At the r2SCAN (VASP, on a learned potential's structure, repeats: 2x2x1) level, Si migration along O-Si⁴⁺-O at a rough Si(001)/SiO₂ interface (around site 22, Si-O-Si angles 145° and 130°) shows a formation energy relative to the atom in crystalline Si of 4.63 eV.
At the HSE06 (VASP, on relaxed structures, cutoff ev: 650, fock grid: Normal, spin orbit: False) level, As hopping along Si²⁺-O-Si⁴⁺ at a rough Si(001)/SiO2 interface (across 15: Si-O-Si 142°) shows a formation energy relative to the atom in crystalline Si of 1.68 eV.
According to HSE06 (VASP, on a learned potential's structure, spin orbit: False), Ge hopping along O-Si⁴⁺-O at a Si(110)/SiO2 interface, model D (around 8: Si-O-Si 127° and 136°) at +4.0% strain has a formation energy relative to the atom in crystalline Si of 4.51 eV.